DFT results

At the HISS level, a (010) slab of monoclinic RbCaBrI2 in P2_1/m (4.6 Å thick layer) shows an electron affinity (EA) of 2.06 eV.
According to DFT-PBEsol, orthorhombic Cs2CaClI3 in Immm has an incompressibility of 15 GPa.